Simulation summary

[r2SCAN meta-GGA] Ca2LaMg2O12Ta2Y in No. 1: theoretical minimum direct energy gap = 4.86 eV
[HSE06 hybrid DFT] Cs2SiP2 in Ibam: theoretical minimum direct energy gap = 2.41 eV
[HSE06 hybrid DFT] Fe2O5Pb2 in No. 60: theoretical minimum direct energy gap = 3.81 eV
[HSE06 hybrid DFT] Mg2O8Ti3 in No. 166: theoretical minimum direct energy gap = 4.40 eV, theoretical density = 3.53 g/cm³